{"compound": "2×1 reconstruction of Si(100) with one OH and one H coadsorbed on each dimer and OH at the same end of every dimer in a row", "system": "reaction Si-H* + Hf(NEtMe)4 → Si-Hf(NEtMe)3* + HNEtMe (Hf(NEtMe)4 = tetrakis(ethylmethylamido)hafnium), 1.18 nm² cell, gas at 10 Pa", "method": "transition-state theory on HSE06-D3(BJ)//r2SCAN+rVV10", "remark": "r2SCAN+rVV10 missed its lab check on sticking probabilities; crowded by its periodic images; with estimated vibrations", "log10(net TOF / s⁻¹) at 150 °C, without competing reactions": -1.7, "log10(net TOF / s⁻¹) at 250 °C, without competing reactions": -2.4, "log10(net TOF / s⁻¹) at 350 °C, without competing reactions": -2.8, "log10(net TOF / s⁻¹) at 450 °C, without competing reactions": -3.1}
{"compound": "bare Cu(111)", "system": "reaction HfCl4 → HfCl3* + Cl* at a full inhibitor layer of diethyl disulfide (bound by Et2S2 → 2 C2H5S*; 2.7 per nm²), less one molecule per cell,, 1.48 nm² cell, gas at 10 Pa", "method": "transition-state theory on r2SCAN+rVV10", "remark": "not checked against measurements; the inhibitors move aside, over an unknown barrier; the product can fall back, so it assumes a further step that takes 1 s; the reference layer relaxed to a lower form; with estimated vibrations", "log10(net TOF / s⁻¹) at 150 °C, without competing reactions": 1.8, "log10(net TOF / s⁻¹) at 250 °C, without competing reactions": 1.6, "log10(net TOF / s⁻¹) at 350 °C, without competing reactions": 1.5}
{"compound": "a-Al₂O₃ (7.2 OH/nm²) bearing O-MoO₂Br* from O-H* + MoO₂Br₂ → O-MoO₂Br* + HBr", "system": "reaction MoO2Br* + H2 → MoHOBr(OH)*, 1.11 nm² cell, gas at 10 Pa", "method": "transition-state theory on rev-vdW-DF2//r2SCAN+rVV10", "remark": "not checked against measurements; one patch of a glass that a learned potential made; the product can fall back, so it assumes a further step that takes 1 s; the slab has a lower form; with estimated vibrations", "log10(net TOF / s⁻¹) at 150 °C, without competing reactions": -17.7, "log10(net TOF / s⁻¹) at 250 °C, without competing reactions": -16.4, "log10(net TOF / s⁻¹) at 350 °C, without competing reactions": -15.6, "log10(net TOF / s⁻¹) at 450 °C, without competing reactions": -15.0}
{"compound": "clean (0001) surface of ruthenium", "system": "reaction [C6H6N]* + CCTBA → [C6H6N]Co2(CO)5(C6H10)* + CO (CCTBA = dicobalt hexacarbonyl tert-butylacetylene) at a full inhibitor layer of aniline (bound by aniline → C6H6N* + ½ H2; 1.9 per nm²), 1.57 nm² cell, gas at 10 Pa", "method": "transition-state theory on optB88-vdW//r2SCAN+rVV10", "remark": "not checked against measurements; a spectator ligand has slipped on or left its metal; the product can fall back, so it assumes a further step that takes 1 s; with estimated vibrations", "log10(net TOF / s⁻¹) at 150 °C, without competing reactions": -1.6, "log10(net TOF / s⁻¹) at 250 °C, without competing reactions": -4.9, "log10(net TOF / s⁻¹) at 350 °C, without competing reactions": -5.9}
{"compound": "a-HfO₂ (6.7 OH/nm²)", "system": "reaction C8H17S* + H2O → OctSH + OH* at a full inhibitor layer of 1-octanethiol (bound by OctSH + OH* → C8H17S* + H2O; 4.2 per nm²), 1.19 nm² cell, gas at 10 Pa", "method": "transition-state theory on optB88-vdW//r2SCAN+rVV10", "remark": "r2SCAN+rVV10 missed its lab check on layers' densities and losses; one patch of a glass that a learned potential made; the loss may only thin the layer", "log10(net TOF / s⁻¹) at 150 °C, without competing reactions": -3.2, "log10(net TOF / s⁻¹) at 250 °C, without competing reactions": 1.2, "log10(net TOF / s⁻¹) at 350 °C, without competing reactions": 2.5, "log10(net TOF / s⁻¹) at 450 °C, without competing reactions": 2.4}
{"compound": "clean (110) surface of tungsten", "system": "reaction C11H26NSi* + H2O → C11H27NSi + OH* at a full inhibitor layer of (dimethylamino)dimethyl(octyl)silane (bound by SiMe2(nOct)(NMe2) → SiC11H26N* + CH3*; 1.3 per nm²), 1.48 nm² cell, gas at 10 Pa", "method": "transition-state theory on rev-vdW-DF2//r2SCAN+rVV10", "remark": "r2SCAN+rVV10 missed its lab check on layers' densities and losses; crowded by its periodic images; its electronic state is in doubt; the adsorbed product is no minimum; the loss may only thin the layer; the products lie above the transition state; with estimated vibrations", "log10(net TOF / s⁻¹) at 150 °C, without competing reactions": -18.6, "log10(net TOF / s⁻¹) at 250 °C, without competing reactions": -10.9, "log10(net TOF / s⁻¹) at 350 °C, without competing reactions": -5.8, "log10(net TOF / s⁻¹) at 450 °C, without competing reactions": -2.1}
{"compound": "a-SiO₂ (4.1 OH/nm²)", "system": "reaction O-[C3H9Si]* + ZrCp(NMe2)3 → O-Zr(C5H5)(NMe2)2* + [C3H9Si]NMe2 (ZrCp(NMe2)3 = (cyclopentadienyl)tris(dimethylamido)zirconium) at a full inhibitor layer of (dimethylamino)trimethylsilane (bound by SiMe3(NMe2) + H* → SiC3H9* + C2H7N; 2.8 per nm²), less one molecule per cell,, 1.45 nm² cell, gas at 10 Pa", "method": "transition-state theory on HSE06-D3(BJ)//r2SCAN+rVV10", "remark": "not checked against measurements; a higher saddle may lie on the way; a spectator ligand has slipped on or left its metal; from a constrained structure, not a true saddle; one patch of a glass that a learned potential made; the slab has a lower form; with estimated vibrations", "log10(net TOF / s⁻¹) at 150 °C, without competing reactions": -29.9, "log10(net TOF / s⁻¹) at 250 °C, without competing reactions": -24.8, "log10(net TOF / s⁻¹) at 350 °C, without competing reactions": -21.4}
{"compound": "wurtzite-type CoO(0001) surface with a bridging OH coverage of 5.7 nm⁻² (model of the native oxide of Co)", "system": "reaction [C4H9S]* + Ru(tmm)(CO)3 → [C4H9S]Ru(tmm)(CO)2* + CO (Ru(tmm)(CO)3 = tricarbonyl(trimethylenemethane)ruthenium) at a full inhibitor layer of butanethiol (bound by BuSH + OH* → C4H9S* + H2O; 5.7 per nm²), 1.40 nm² cell, gas at 10 Pa", "method": "transition-state theory on r2SCAN+rVV10", "remark": "not checked against measurements; from a constrained structure, not a true saddle; the final products' energy is unknown; with estimated vibrations", "log10(net TOF / s⁻¹) at 150 °C, without competing reactions": -71.8, "log10(net TOF / s⁻¹) at 250 °C, without competing reactions": -58.2, "log10(net TOF / s⁻¹) at 350 °C, without competing reactions": -48.9}
{"compound": "H-terminated Ge(100)-(2×1), one H per surface dimer atom", "system": "reaction Ge-H* + AsH3 → Ge-AsH2* + H2, 1.28 nm² cell, gas at 10 Pa", "method": "transition-state theory on rev-vdW-DF2//r2SCAN+rVV10", "remark": "this method missed its lab check on sticking probabilities; a lower path may exist", "log10(net TOF / s⁻¹) at 150 °C, without competing reactions": -15.3, "log10(net TOF / s⁻¹) at 250 °C, without competing reactions": -12.0, "log10(net TOF / s⁻¹) at 350 °C, without competing reactions": -9.7, "log10(net TOF / s⁻¹) at 450 °C, without competing reactions": -8.1}
{"compound": "native oxide of molybdenum, modeled as amorphous MoO₃ with 4.1 OH per nm²", "system": "reaction O-H* + Ru(EtCp)(NC4H4) → O-Ru(NC4H4)* + EtCpH (Ru(EtCp)(NC4H4) = (ethylcyclopentadienyl)(pyrrolyl)ruthenium), 1.46 nm² cell, gas at 10 Pa", "method": "transition-state theory on HSE06-D3(BJ)//r2SCAN+rVV10", "remark": "r2SCAN+rVV10 missed its lab check on sticking probabilities; one patch of a glass that a learned potential made", "log10(net TOF / s⁻¹) at 150 °C, without competing reactions": -9.1, "log10(net TOF / s⁻¹) at 250 °C, without competing reactions": -5.9, "log10(net TOF / s⁻¹) at 350 °C, without competing reactions": -4.4, "log10(net TOF / s⁻¹) at 450 °C, without competing reactions": -3.4}
{"compound": "disordered RuO2 layer on Ru(0001), with 3.8 OH per nm² (a model of ruthenium's native oxide), carrying the product of O-H* + MoOCl4 → O-MoOCl3* + HCl", "system": "reaction MoOCl3* + H2 → MoHCl3(OH)*, 1.57 nm² cell, gas at 10 Pa", "method": "transition-state theory on rev-vdW-DF2//r2SCAN+rVV10", "remark": "not checked against measurements; its electronic state is in doubt; one patch of a glass that a learned potential made; the product can fall back, so it assumes a further step that takes 1 s; with estimated vibrations", "log10(net TOF / s⁻¹) at 150 °C, without competing reactions": -17.0, "log10(net TOF / s⁻¹) at 250 °C, without competing reactions": -16.0, "log10(net TOF / s⁻¹) at 350 °C, without competing reactions": -15.4, "log10(net TOF / s⁻¹) at 450 °C, without competing reactions": -14.9}
{"compound": "clean (111) surface of iridium", "system": "reaction HfCl4 → HfCl3* + Cl* at a full inhibitor layer of butanethiol (bound by BuSH → C4H9S* + ½ H2; 5.7 per nm²), less one molecule per cell,, 1.59 nm² cell, gas at 10 Pa", "method": "transition-state theory on optB88-vdW//r2SCAN+rVV10", "remark": "not checked against measurements; the product can fall back, so it assumes a further step that takes 1 s; with estimated vibrations", "log10(net TOF / s⁻¹) at 150 °C, without competing reactions": -8.9, "log10(net TOF / s⁻¹) at 250 °C, without competing reactions": -9.6, "log10(net TOF / s⁻¹) at 350 °C, without competing reactions": -10.1}
{"compound": "bare TiN(100)", "system": "reaction RuCpEt(CO)2 → Ru(C5H5)Et(CO)* + CO* (RuCpEt(CO)2 = dicarbonyl(cyclopentadienyl)(ethyl)ruthenium) at a full inhibitor layer of aniline (bound by aniline → C6H6N* + ½ H2; 4.5 per nm²), less one molecule per cell,, 1.78 nm² cell, gas at 10 Pa", "method": "transition-state theory on optB88-vdW//r2SCAN+rVV10", "remark": "not checked against measurements; from a constrained structure, not a true saddle; the product can fall back, so it assumes a further step that takes 1 s; with estimated vibrations", "log10(net TOF / s⁻¹) at 150 °C, without competing reactions": -23.5, "log10(net TOF / s⁻¹) at 250 °C, without competing reactions": -22.2, "log10(net TOF / s⁻¹) at 350 °C, without competing reactions": -21.2}
{"compound": "distorted bare cubic TaN(100) surface", "system": "reaction butanal → C4H7O* + H* (by C-H scission, on the surface's metal atoms), 1.54 nm² cell, gas at 10 Pa", "method": "transition-state theory on rev-vdW-DF2//r2SCAN+rVV10", "remark": "this method missed its lab check on sticking probabilities; a bond of the adsorbed molecule is much longer than in the gas; a lower path may exist; a structure isn't fully relaxed; assumes that the H is carried off; its electronic state is in doubt; the ideal slab's distortion is peculiar to this cell; with estimated vibrations", "log10(net TOF / s⁻¹) at 150 °C, without competing reactions": 2.8, "log10(net TOF / s⁻¹) at 250 °C, without competing reactions": 4.3, "log10(net TOF / s⁻¹) at 350 °C, without competing reactions": 4.4, "log10(net TOF / s⁻¹) at 450 °C, without competing reactions": 4.4}
{"compound": "clean (110) surface of molybdenum", "system": "reaction Si(OH)(OtBu)3 → Si(OH)(OtBu)2* + OtBu* (Si(OH)(OtBu)3 = tris(tert-butoxy)(hydroxy)silane) at a full inhibitor layer of aniline (bound by aniline → C6H6N* + ½ H2; 2.6 per nm²), 1.54 nm² cell, gas at 10 Pa", "method": "transition-state theory on r2SCAN+rVV10", "remark": "not checked against measurements; from a constrained structure, not a true saddle; the final products' energy is unknown; with estimated vibrations", "log10(net TOF / s⁻¹) at 150 °C, without competing reactions": -52.8, "log10(net TOF / s⁻¹) at 250 °C, without competing reactions": -43.5, "log10(net TOF / s⁻¹) at 350 °C, without competing reactions": -37.1}
{"compound": "bare C54-TiSi2(001)", "system": "reaction Hf(NMe2)4 → C8H23HfN4* + H* (by C-H scission; Hf(NMe2)4 = tetrakis(dimethylamido)hafnium) at a full inhibitor layer of aniline (bound by aniline → C6H6N* + H*; 4.5 per nm²), less one molecule per cell,, 1.57 nm² cell, gas at 10 Pa", "method": "transition-state theory on optB88-vdW//r2SCAN+rVV10", "remark": "not checked against measurements; assumes that the H is carried off; other bonds change too; the inhibitors move aside, over an unknown barrier; the slab has a lower form; with estimated vibrations", "log10(net TOF / s⁻¹) at 150 °C, without competing reactions": -17.5, "log10(net TOF / s⁻¹) at 250 °C, without competing reactions": -15.5, "log10(net TOF / s⁻¹) at 350 °C, without competing reactions": -14.2}